RbMg4Sb3 [P4/mmm] by SCAN -> theoretical widest gap near the Fermi level 1.075 eV, theoretical gap between filled and empty levels 1.075 eV
Al6C3N2 [R-3m], Br atom occupying a N lattice site, 1 in 8 by HSE06 (remark: doubtful: the cell isn't fully relaxed) -> theoretical widest gap near the Fermi level 0.543 eV, theoretical gap between filled and empty levels 0.000 eV
BaVF6 [R-3m], In atom occupying a vanadium lattice site, 12.5% In by r2SCAN+D3(BJ)-ATM -> theoretical widest gap near the Fermi level 2.353 eV, theoretical gap between filled and empty levels 0.000 eV
Li2BaTiO4 [I-42m], neutral Ti vacancy, 32-atom cell by PBEsol -> theoretical widest gap near the Fermi level 3.165 eV, theoretical gap between filled and empty levels 0.549 eV
YScInN3 [Imm2], neutral Sc-on-Y antisite, 30-atom cell by LDA -> theoretical widest gap near the Fermi level 1.077 eV, theoretical gap between filled and empty levels 1.077 eV
ordered In2S1.5Se1.5 [Cm], neutral vacancy on the In sublattice (site 4 of 4), 30-atom cell by HSEsol -> theoretical widest gap near the Fermi level 1.059 eV, theoretical gap between filled and empty levels 1.059 eV, net spin moment of the cell 1 μB, largest spin moment on one atom 0.365 μB
Rb2CN2 [C2/m] by r2SCAN+rVV10 -> theoretical widest gap near the Fermi level 3.256 eV, theoretical gap between filled and empty levels 3.256 eV
CsMg2Cd2As3 [Pmmm], neutral As interstitial, 32-atom cell by r2SCAN -> theoretical widest gap near the Fermi level 0.413 eV, theoretical gap between filled and empty levels 0.000 eV